[DFT (r2SCAN)] Y₈PSe₄S₃ in No. 166, neutral Y-site vacancy (next to 3 S and 3 Se), 32-atom cell, from the pure elements: E_f = 1.1 eV
[MACE-MPA-0 (machine-learned potential)] FeCoNiAl in No. 216, neutral Ni on the Al site, 32-atom cell, from the pure elements: E_f = 1.4 eV
[DFT-PBEsol] Nb₄AlC₂As in No. 187, neutral Al on the As site, 32-atom cell, from the pure elements: E_f = 1.1 eV
[DFT-PBEsol] Zr3IrN in Cmcm, neutral N vacancy, 30-atom cell, from the pure elements: E_f = 4.2 eV